DFT results

crystal & system & method & remark & Cl 2p3/2 binding energy (referenced to the vacuum level of the adsorbate-free surface, calibrated to one measured line) [eV] \\
\hline
non-crystalline SiO2 carrying 4.1 OH per nm² of surface & Cl atom (in Cl3Si2; bonded to Si; one of 3 alike) of the adsorbed product of the step O-H* + (O)2Si(SiCl3)Cl* → (O)3Si(SiCl3)* + HCl (earlier: Si2Cl6 binds at O-H and loses Cl as HCl, then the grafted group loses Cl as HCl to another O-H; SiCl3 = trichlorosilyl), adsorbate coverage of 0.69 per nm² & r²SCAN ΔSCF on r²SCAN+rVV10 geometries & its lab check passed, but had no case like this; one small patch, and a learned potential made the glass; the surface is metastable, as it has a lower form; the product may have lower forms & 205.89 \\
amorphous Al2O3 with 7.2 F per nm² & Cl atom (bonded to Zr; one of 3 alike) of intact adsorbed ZrCl4, coverage 0.90 per nm² & HSE06 ΔSCF on r²SCAN+rVV10 geometries & its lab check passed, but had no case like this; one small patch, and a learned potential made the glass; the surface is metastable, as it has a lower form; a bond of the surface opens & 204.89 \\